| formula | symmetry | case | method | remark | result |
|---|---|---|---|---|---|
| bare Ru(0001) | - | Si atom (bonded to N and 3 C; one of 2 alike) of intact adsorbed SiMe3(NHSiMe3), coverage 0.99 per nm² | r²SCAN ΔSCF on r²SCAN+rVV10 geometries | its lab check passed, but had no case like this; at best metastable, as a reacted form is lower | Si 2p3/2 XPS peak position on a Fermi-referenced binding-energy scale calibrated with one measured line 100.56 eV |
| gas-phase reaction SnH2(NMe2)2 → SnH2(NMe2) + NMe2 | - | - | a collision-limit estimate on PBE0-D3(BJ) | not checked against measurements | upper limit of log10 k∞ (k∞ in s⁻¹) at 200 °C -4.8; upper limit of log10 k∞ (k∞ in s⁻¹) at 300 °C -0.4; upper limit of log10 k∞ (k∞ in s⁻¹) at 400 °C 2.6 |
| tin–tantalum neutral-atom pair in isolation | - | lowest electronic state found, relative to the separated-atom limit | scalar-relativistic r²SCAN | not checked against measurements | interaction energy at a separation of 0.9 Å 437.7 eV; interaction energy at a separation of 1 Å 276.9 eV |
| 4H-SiC | P6$_{3}$mc, no. 186 | point defect Nb$_{Si}$, 4H, q = +1, Si site (4 × C at 1.88–1.89 Å) | r²SCAN | - | average Bader charge of 4 C atoms 2.0 Å from the defect center -2.41 e; q$_{Bader}$(C) for one atom 3.0 Å from the defect center -2.72 e; average Bader charge of 9 Si atoms 3.1 Å from the defect center 2.74 e; average Bader charge of 2 Si atoms 3.2 Å from the defect center 2.73 e |
| Nb2N | P-31m | Cu migration by the vacancy mechanism, on Nb's site, paired with a vacancy of Nb | r²SCAN | - | Bader charge on Cu at the saddle point -0.09 e; magnetic moment of Cu at the transition state 0.0 μ_B; transition-state relaxation volume -3.8 Å³; closest Cu-N contact in the saddle-point configuration 2.23 Å; closest Cu-Nb contact in the saddle-point configuration 2.74 Å |
| Si solute atom at the [1$\bar{1}$0]-axis Σ11 symmetric tilt CSL boundary on the (113) plane of fcc Ir | - | Ir-site substitution, d = 2.3 Å from the GB plane, GB area per solute 0.86 nm² | r²SCAN | this method missed its lab check | segregation energy relative to a substitutional site in bulk Ir (negative = favorable segregation) 0.03 eV |
| GaN | - | point defect N$_{Ga}$, charge +3, spin 1/2, about Cs symmetry, nucleus: Ga with 4 N at 1.93 to 1.95 Å, 1.95 Å from the atom with the most spin | HSE06 | the isotropic part lacks core polarization | isotropic hyperfine parameter a(⁶⁹Ga) -95.0 MHz; ⁶⁹Ga anisotropic hyperfine parameter b (A∥ = a + 2b) 3.50 MHz |
| B-substituted Al$_{0.67}$Sc$_{0.33}$N in the layered hexagonal phase, kept flat, with B at 8.33% cation-site occupancy | - | wz (0001) in-plane lattice, ε$_{∥}$ = -3%, 1 SQS, Al$_{28}$Sc$_{16}$B$_{4}$N$_{48}$ | GGA-PBEsol | not checked against measurements | lattice parameter a 3.154 Å; unit-cell dimension along the c axis 4.785 Å |